Formula  System  Functional  Remark  Result
crystalline Nb₃Ni/amorphous HfSiO₄, with 7 interfacial O atoms per nm²  -  r2SCAN  a learned potential made the glass; this method failed its lab check  effective work function 4.146 eV
Si-site Sb at the interface of TiSi₂(111) (C54 structure) with silicon (001)  1.12×10¹⁴ cm⁻²  HSE06  the reference site may not be converged; an idealized interface; the same calculation in r2SCAN failed its lab check  segregation energy (from the interior of Si) -1.07 eV; segregation energy (from the interior of C54-TiSi2) -1.05 eV; partition energy (inside C54-TiSi2 less inside Si) -0.02 eV
junction between ZnTe₀.₆₂₅S₀.₃₇₅ and CdSe₀.₁₈₇₅S₀.₈₁₂₅, pseudomorphic on InP(001)  -  HSE06 + SOC  -  electron barrier from the first layer into the second -0.942 eV; hole barrier from the first layer into the second 0.996 eV; computed first layer's gap 1.851 eV; computed second layer's gap 1.905 eV
junction between Ge and Ge₀.₆₂₅Si₀.₃₇₅, pseudomorphic on Si(001)  -  HSE06 + SOC  -  electron barrier from the first layer into the second -0.169 eV; hole barrier from the first layer into the second 0.406 eV; computed first layer's gap 0.455 eV; computed second layer's gap 0.693 eV
film of Pt (111) on BaSO₄ (100)  -  r2SCAN+rVV10 with HSE06 band edges  -  electron barrier 4.31 eV
junction between YIn₀.₇₅Sc₀.₂₅O₃ and KTaO₃, pseudomorphic on SrTiO₃(001)  -  a dielectric-dependent hybrid + SOC  -  hole barrier from the first layer into the second 0.361 eV; computed first layer's gap 5.513 eV; computed second layer's gap 3.854 eV
GaN–amorphous P₀.₇Al₀.₃O₂.₂ interface  -  dielectric-dependent PBE0  a learned potential made the glass  computed insulator gap 9.144 eV
P42/mnm FeGa3(001) on P-4m2 InGaAs2(100) [zincblende (110)]  -  r2SCAN+rVV10 with HSE06 band edges  -  valence offset (film less substrate) -0.20 eV; conduction offset (film less substrate) 0.16 eV
film of Fe (110) on corundum-type Al₂O₃ (011̄2)  -  r2SCAN+rVV10 with HSE06 band edges  -  electron barrier 3.89 eV
FePt (100) on GaO₂H (100)  -  r2SCAN+rVV10  this method failed a lab check: work of separation  work of separation 0.85 J/m²
GaSb (110) grown on AgAlTe₂ (110), lattice match 3  -  r2SCAN+rVV10  this method missed its lab check  valence offset (film less substrate) 0.72 eV; conduction offset (film less substrate) -0.57 eV
MgPdF₆ (011̄2) grown on t-ZrO₂ (001)  -  r2SCAN+rVV10 with HSE06 band edges  -  valence offset (film less substrate) -1.69 eV; conduction offset (film less substrate) -3.15 eV